Computed values

Mn4Pt2LiCu in C222 by GGA-PBEsol → calculated band gap Eg 0.0 eV
HfNbLiCuSn4 in Pmm2, fixed HfZrLiCuSn4 cell by rSCAN → calculated band gap Eg 0.0 eV